Computed values

1. ZnCdTe2 (space group P3m1), antimony substitutional on tellurium (next to 1 Cd and 3 Zn), 1/18 substitution: r2SCAN lattice constant a 4.450 Å, lattice constant c 7.401 Å, mean distance from the doped site to its 4 nearest neighbours 2.642 Å, change in volume per atom -0.341 %
2. Pt2YLa2 (space group P4/mbm), neutral yttrium on the platinum site, 30-atom supercell, referenced to the pure elements: MACE-MPA-0 (machine-learned potential) formation energy 3.73 eV
3. CuSr2 (space group I4/mmm), (110) slab, t_film = 8.0 Å: r2SCAN+D3(BJ) work function 2.56 eV
4. Zn3Cd2MgTe6 (space group Pm), neutral tellurium vacancy (site 2 of 6), 24-atom host supercell: HSE06 computed widest gap near the Fermi level 1.171 eV, computed gap between filled and empty levels 1.171 eV
5. Ta2CuO6 (space group Imm2): PBEsol (remark: doubtful) electron effective mass 2.21 m_e
6. MnNiCu2 (space group I-4m2), (100) surface, 7.2 Å film: r2SCAN+rVV10 magnetic moment 1.16 μB/atom
7. TiLu2SiO7 (space group Cm), nitrogen substitutional on oxygen (site 3 of 5), 1/21 substitution: r2SCAN lattice constant a 6.742 Å, lattice constant b 9.045 Å, lattice constant c 4.995 Å, mean distance from the doped site to its 2 nearest neighbours 1.806 Å, change in volume per atom 0.820 %
8. AlTiLaGe2 (space group I-4m2), (100) slab, t_film = 10.2 Å: r2SCAN+SOC work function 4.05 eV
9. Zn3Au2Ni (space group P4/mmm): r2SCAN lattice constant a 3.007 Å, lattice constant c 9.465 Å, density 12.59 g/cm³, mean distance to the nearest neighbour 2.611 Å, shortest distance between two atoms 2.497 Å
10. Al5In2P4As3 (space group R3m), neutral indium vacancy (site 2 of 2), 42-atom host supercell: r2SCAN largest spin moment on one atom 0.443 μB
11. NbFePb2O6 (space group I4/mmm), tin substitutional on lead, 1/6 substitution: r2SCAN (remark: not the ground state) density of states within about 0.4 eV of the Fermi level 0.007 states/eV per atom, net spin moment of the cell 15 μB, largest spin moment on one atom 4.076 μB
12. W3TaS7Se (space group Pm), neutral selenium on the sulfur site (site 2 of 7), 24-atom host supercell: r2SCAN+D3(BJ) mean outward shift of the defect site's first shell of neighbours 0.026 Å, largest shift of a host atom 0.028 Å